{"compound": "PdHgRb₂I₆", "space_group": "I4/mmm", "method": "r2SCAN+rVV10", "computed electronic band gap [eV]": 0.87}
{"compound": "Au₂CaP₄", "space_group": "Fddd", "method": "HSE06", "computed electronic band gap [eV]": 0.36}